Computed values

Crystal  Symmetry  System  Theory  Remark  Energy of formation [eV per atom]  measured
LaRu<sub>3</sub>Si<sub>2</sub>  #191  initial space group P63/m  LDA  doubtful: it includes the strain energy of another functional's geometry  -0.63  -
Ge<sub>3</sub>Si<sub>3</sub>N<sub>8</sub>  #5  -  PET-OMat-S (machine-learned potential)  -  -0.56  -
Ga<sub>4</sub>C  #166  -  MACE-MPA-0 (machine-learned potential)  -  0.26  -
TaNbC2  C2/m  -  r2SCAN  doubtful: it includes the strain energy of another functional's geometry  -0.72  -
Ga4As3  R-3m  -  PBEsol  -  -0.06  -
Pt<sub>5</sub>Ni<sub>3</sub>Ge<sub>2</sub>Si<sub>6</sub>  #6  -  AM05  doubtful: it includes the strain energy of another functional's geometry  -0.61  -
Ge3Si5  P3m1  -  PBEsol  -  0.03  -
BaCaTi2O6  P4mm  -  SevenNet-0+D3(BJ) (machine-learned potential)  -  -3.21  -
TaNiGe<sub>2</sub>  #139  -  PBEsol  -  -0.01  -
ZrMo3Fe3Sn6  Cmm2  -  PBE  -  -0.02  -
HfTa2VSi4  Pmm2  -  rev-vdW-DF2  doubtful: it includes the strain energy of another functional's geometry  -0.29  -
ScLuO<sub>3</sub>  #146  -  PBEsol  doubtful: it includes the strain energy of another functional's geometry  -3.61  -
Pb<sub>2</sub>Si<sub>3</sub>Ge<sub>5</sub>  #119  -  PET-MAD-S 1.6 (machine-learned potential)  -  0.16  -
HfWO5  I4mm  -  r2SCAN  doubtful: it includes the strain energy of another functional's geometry  -2.76  -
ZrMoCN  #160  -  PBE  -  -0.74  -
Pb<sub>2</sub>ZrTiO<sub>6</sub>  #99  -  rSCAN  doubtful: it includes the strain energy of another functional's geometry  -2.70  -
TaP<sub>2</sub>  #12  -  PBEsol  -  -0.77  -
Mo<sub>6</sub>SbS<sub>8</sub>  #148  -  PET-OMAD-S (machine-learned potential)  -  -0.70  -
ZrNb<sub>2</sub>N<sub>3</sub>  #12  -  MACE-MPA-0 (machine-learned potential)  -  -1.22  -
SiGe<sub>5</sub>N<sub>8</sub>  #6  -  MACE-MPA-0 (machine-learned potential)  -  -0.28  -
CsNaCl2  R-3m  -  PET-OMAD-S (machine-learned potential)  -  -1.87  -
Ga<sub>6</sub>AlP<sub>4</sub>As<sub>3</sub>  #160  -  MACE-MPA-0 (machine-learned potential)  -  -0.42  -
TaC  #194  starting model isostructural with NiAs  PBE  -  -0.30  TaC (Fm-3m): formation enthalpy = -143.6 kJ/mol (298 K)
In<sub>2</sub>Ga<sub>2</sub>SeTe<sub>3</sub>  #42  -  SCAN  doubtful: it includes the strain energy of another functional's geometry  -0.31  -
Ba<sub>2</sub>SrHf<sub>3</sub>O<sub>9</sub>  #65  -  PBE  doubtful: it includes the strain energy of another functional's geometry  -3.42  -
NbTi3O8  P2/m  -  SevenNet-l3i5 (machine-learned potential)  -  -2.87  -
HfZr<sub>2</sub>MoO<sub>8</sub>  #25  -  PBEsol  -  -3.09  -
TmNi10Si2  P4/nmm  -  PBE  -  -0.45  -
MgCr<sub>3</sub>O<sub>6</sub>  #65  -  PBE+U  -  -2.20  -
HfTa  P4/mmm  -  PBE  -  0.20  -
PrAuSn  P63/mmc  -  PET-OMat-S (machine-learned potential)  -  -0.79  -
GeSc<sub>2</sub>SeTe<sub>3</sub>  #44  -  PET-OMat-S (machine-learned potential)  -  -0.89  -